When an atomically thin sheet of Sb₂Te₃ in Pnma (layer count 3) is calculated with r2SCAN+rVV10, the ionisation energy is 4.6 eV.

When Ga₃InSe₂S₂ in Pm is calculated with PBE+D3(BJ), the reciprocal of the direction-averaged inverse hole effective mass is 0.275 m_e.